Task: estimate the DFT (PBEsol) result for intermetallic AlRuPdIn (No. 216).
Answer: volume per atom 15.1 Å3/atom

Q: What does MACE-MPA-0 (machine-learned potential) give for InGa₂SbAs₄ (No. 25)?
A: The volume per atom is 27.7 Å3/atom.

Task: estimate the HISS result for ordered AlP₀.₅Sb₀.₅ (No. 8).
Answer: volume per atom 24.3 Å3/atom

Q: What does r²SCAN+rVV10 give for TiNi4Au (F-43m)?
A: The volume per atom is 12.1 Å3/atom.

Q: What does GFN1-xTB (tight binding) give for ordered Sn₀.₄Si₀.₁Ge₀.₅ (No. 44) (biaxially strained by -1% in the (010) plane)?
A: The volume per atom is 26.9 Å3/atom.

Q: What does r²SCAN+rVV10 give for the silver tungsten selenide Ag₂WSe₄ (No. 121)?
A: The volume per atom is 26.6 Å3/atom.

Q: What does DFT (PBEsol) give for the niobium selenide Nb₂Se₅ (No. 12)?
A: The volume per atom is 33.2 Å3/atom.

Task: estimate the PET-MAD-S 1.6 (machine-learned potential) result for HfTiCN (No. 109).
Answer: volume per atom 11.0 Å3/atom

Task: estimate the DFT (PBEsol) result for La3In2 (I4/mmm).
Answer: volume per atom 30.1 Å3/atom

Task: estimate the PET-OMAD-S+D3(BJ) (machine-learned potential) result for Cd5PbS4Se2 (P3m1).
Answer: volume per atom 26.5 Å3/atom

Q: What does DFT (PBEsol) give for intermetallic WCu₃ (No. 221)?
A: The volume per atom is 12.7 Å3/atom.

Q: What does DFT (r2SCAN) give for the zirconium rhenium tin sulfide ZrReSn₂S₈ (No. 12)?
A: The volume per atom is 23.2 Å3/atom.